First-principles data

1. monoclinic HfO2 in P21/c, Mg on Hf's site next to N on O's site, charge 0, spin 1/2, on the O site with 3 Hf at a mean 2.08 Å, about C1 symmetry, nucleus: Hf with 7 O at 2.05 to 2.25 Å, 3.02 Å from the atom with the most spin: PBEsol on HSE06 geometries (remark: the isotropic part lacks core polarization) ¹⁷⁷Hf isotropic hyperfine parameter a_iso 22.3 MHz, ¹⁷⁷Hf dipolar HFC A_dip (A∥ = A_iso + 2A_dip) 2.57 MHz